DFT results

## Na$_2$TiO$_3$(0 0 1) surface (space group C2/c, No. 15), 7.5 Å thick film
HSE06 results
average nearest-neighbor distance: 1.942 angstrom
distance between the top and bottom atomic planes of the slab: 7.262 angstrom
minimum atomic pair distance r$_{min}$: 1.717 angstrom

## Mn$_2$FeAl$_3$(1 1 0) surface (space group P4/mmm, No. 123), 4.0 Å thick film
PBEsol results
average nearest-neighbor distance: 2.519 angstrom
distance between the top and bottom atomic planes of the slab: 2.880 angstrom
minimum atomic pair distance r$_{min}$: 2.502 angstrom

## MoCo$_3$Ni$_4$(1 0 0) surface (space group I4/mmm, No. 139), 3.5 Å thick film
r2SCAN results
average nearest-neighbor distance: 2.367 angstrom
distance between the top and bottom atomic planes of the slab: 1.815 angstrom
minimum atomic pair distance r$_{min}$: 2.348 angstrom

## In6Ga2TeSe7 (space group Cm), sheet, 2 layers
HSE06+D3 results
average nearest-neighbor distance: 2.583 angstrom
thickness excluding van der Waals radii: 13.98 angstrom
mean interlayer d-spacing: 8.603 angstrom

## Sc$_2$RuBi(1 1 0) surface (space group P4/mmm, No. 123), 9.2 Å thick film
r2SCAN results
average nearest-neighbor distance: 2.819 angstrom
distance between the top and bottom atomic planes of the slab: 7.534 angstrom
minimum atomic pair distance r$_{min}$: 2.544 angstrom

## ordered Mg$_{2.5}$Zn$_{0.5}$Ga$_2$(1 1 0) surface (space group P4/mmm, No. 123), 9.3 Å thick film
r2SCAN results
average nearest-neighbor distance: 2.867 angstrom
distance between the top and bottom atomic planes of the slab: 7.302 angstrom
minimum atomic pair distance r$_{min}$: 2.794 angstrom

## Ca$_4$YSe$_5$(1 1 0) surface (space group I4/m, No. 87), 13.0 Å thick film
r2SCAN results
average nearest-neighbor distance: 2.856 angstrom
distance between the top and bottom atomic planes of the slab: 11.86 angstrom
minimum atomic pair distance r$_{min}$: 2.767 angstrom

## LaNbPO(1 0 0) surface (space group P4/nmm, No. 129), 6.0 Å thick film
r2SCAN results
average nearest-neighbor distance: 2.383 angstrom
distance between the top and bottom atomic planes of the slab: 4.058 angstrom
minimum atomic pair distance r$_{min}$: 2.256 angstrom

## AuAsTe(1 1 0) surface (space group Pnma, No. 62), 8.5 Å thick film
PBEsol results
average nearest-neighbor distance: 2.521 angstrom
distance between the top and bottom atomic planes of the slab: 6.905 angstrom
minimum atomic pair distance r$_{min}$: 2.403 angstrom

## PuRu(1 1 0) surface (space group Pm$\bar{3}$m, No. 221), 11.7 Å thick film
PBEsol results
remark: doubtful
average nearest-neighbor distance: 2.772 angstrom
distance between the top and bottom atomic planes of the slab: 9.629 angstrom
minimum atomic pair distance r$_{min}$: 2.612 angstrom

## NaCl-type cerium monoxide(0 0 1) surface, 9.8 Å thick film
r2SCAN results
average nearest-neighbor distance: 2.436 angstrom
distance between the top and bottom atomic planes of the slab: 7.576 angstrom
minimum atomic pair distance r$_{min}$: 2.386 angstrom

## AuSbS$_2$(1 0 0) surface (space group P$\bar{1}$, No. 2), 10.7 Å thick film
r2SCAN results
average nearest-neighbor distance: 2.334 angstrom
distance between the top and bottom atomic planes of the slab: 10.37 angstrom
minimum atomic pair distance r$_{min}$: 2.283 angstrom

## IrAu$_2$Zn$_5$(1 0 0) surface (space group I4/mmm, No. 139), 10.0 Å thick film
r2SCAN results
average nearest-neighbor distance: 2.589 angstrom
minimum atomic pair distance r$_{min}$: 2.510 angstrom

## Ti$_3$Pd$_3$Ge$_2$Si(10$\bar{1}$0) surface (space group P$\bar{6}$2m, No. 189), 17.0 Å thick film
r2SCAN results
average nearest-neighbor distance: 2.532 angstrom
distance between the top and bottom atomic planes of the slab: 15.54 angstrom
minimum atomic pair distance r$_{min}$: 2.407 angstrom

## TiSiC$_2$(1 0 0) surface (space group P$\bar{4}$m2, No. 115), 7.9 Å thick film
r2SCAN results
average nearest-neighbor distance: 1.897 angstrom
distance between the top and bottom atomic planes of the slab: 6.529 angstrom
minimum atomic pair distance r$_{min}$: 1.808 angstrom

## Ba$_5$Ag(1 1 0) surface (space group P4/mmm, No. 123), 11.7 Å thick film
r2SCAN results
average nearest-neighbor distance: 3.869 angstrom
distance between the top and bottom atomic planes of the slab: 9.701 angstrom
minimum atomic pair distance r$_{min}$: 3.344 angstrom

## WPt$_5$Cu$_4$(1 0 1) surface (space group P4/mmm, No. 123), 10.9 Å thick film
r2SCAN results
average nearest-neighbor distance: 2.538 angstrom
distance between the top and bottom atomic planes of the slab: 10.81 angstrom
minimum atomic pair distance r$_{min}$: 2.386 angstrom

## Sc$_4$Co$_2$Au, (0001)-oriented slab, approximately 14 Å thick, indexed in the ordered unit cell, with Ti on the outermost Sc sites
PBEsol results
remark: doubtful
average nearest-neighbor distance: 2.627 angstrom
thickness excluding van der Waals radii: 12.43 angstrom
nearest-neighbour distance from a substitution site to the rest of the slab: 2.613 angstrom

## IrCo (space group P-3m1), (10-10) surface, 9.2 Å film
PBEsol results
average nearest-neighbor distance: 2.463 angstrom
distance between the top and bottom atomic planes of the slab: 7.534 angstrom
minimum atomic pair distance r$_{min}$: 2.383 angstrom

## Mg$_4$FeRh$_5$(1 0 1) surface (space group P4/mmm, No. 123), 12.0 Å thick film
r2SCAN results
average nearest-neighbor distance: 2.594 angstrom
distance between the top and bottom atomic planes of the slab: 11.27 angstrom
minimum atomic pair distance r$_{min}$: 2.424 angstrom

## Mo5Pt4 (space group I4/mmm), (110) surface, 11.8 Å film
r2SCAN results
average nearest-neighbor distance: 2.666 angstrom
distance between the top and bottom atomic planes of the slab: 9.773 angstrom
minimum atomic pair distance r$_{min}$: 2.617 angstrom

## Zr$_3$Pt$_2$PdZn$_3$(10$\bar{1}$0) surface (space group P$\bar{6}$2m, No. 189), 12.4 Å thick film
r2SCAN results
average nearest-neighbor distance: 2.644 angstrom
distance between the top and bottom atomic planes of the slab: 10.67 angstrom
minimum atomic pair distance r$_{min}$: 2.573 angstrom

## Li$_2$CdSb(1 1 0) surface (space group Fm$\bar{3}$m, No. 225), 9.5 Å thick film
r2SCAN results
average nearest-neighbor distance: 2.934 angstrom
distance between the top and bottom atomic planes of the slab: 7.763 angstrom
minimum atomic pair distance r$_{min}$: 2.923 angstrom

## hexagonal Mo3RbSe3 (space group P63/m, #176), (0001) facet, 8.9 Å thick
r2SCAN results
average nearest-neighbor distance: 2.690 angstrom
distance between the top and bottom atomic planes of the slab: 6.814 angstrom
minimum atomic pair distance r$_{min}$: 2.415 angstrom

## WAlO$_4$(0 1 0) surface (space group P2$_1$/c, No. 14), 9.0 Å thick film
r2SCAN results
average nearest-neighbor distance: 1.842 angstrom
distance between the top and bottom atomic planes of the slab: 8.790 angstrom
minimum atomic pair distance r$_{min}$: 1.797 angstrom

## YNiAl$_3$(0 1 0) surface (space group Pnma, No. 62), 8.0 Å thick film
r2SCAN results
average nearest-neighbor distance: 2.509 angstrom
distance between the top and bottom atomic planes of the slab: 6.186 angstrom
minimum atomic pair distance r$_{min}$: 2.336 angstrom

## TiSn$_2$(0 1 0) surface (space group Fddd, No. 70), 9.7 Å thick film
r2SCAN results
average nearest-neighbor distance: 2.805 angstrom
distance between the top and bottom atomic planes of the slab: 8.294 angstrom
minimum atomic pair distance r$_{min}$: 2.708 angstrom

## SrY$_2$Te$_4$(1 1 0) surface (space group Cmcm, No. 63), 8.3 Å thick film
HSE06 results
average nearest-neighbor distance: 2.980 angstrom
distance between the top and bottom atomic planes of the slab: 8.642 angstrom
minimum atomic pair distance r$_{min}$: 2.858 angstrom

## MoPt6Ni5, (001) film, about 11 Å thick ({110} on the underlying tetragonal axes), with Pd for the outermost Ni
PBEsol results
average nearest-neighbor distance: 2.604 angstrom
thickness excluding van der Waals radii: 9.780 angstrom
nearest-neighbour distance from a substitution site to the rest of the slab: 2.605 angstrom

## MgSi$_2$O$_5$(0 0 1) surface (space group Cmcm, No. 63), 14.4 Å thick film
HSE06 results
average nearest-neighbor distance: 1.698 angstrom
distance between the top and bottom atomic planes of the slab: 13.57 angstrom
minimum atomic pair distance r$_{min}$: 1.548 angstrom

## Pt$_3$Au(1 1 0) surface (space group P4/mmm, No. 123), 3.9 Å thick film
r2SCAN results
average nearest-neighbor distance: 2.738 angstrom
distance between the top and bottom atomic planes of the slab: 2.102 angstrom
minimum atomic pair distance r$_{min}$: 2.688 angstrom

## YbPb(1 1 0) surface (space group P4/mmm, No. 123), 12.5 Å thick film
r2SCAN results
average nearest-neighbor distance: 3.361 angstrom
distance between the top and bottom atomic planes of the slab: 10.19 angstrom
minimum atomic pair distance r$_{min}$: 3.356 angstrom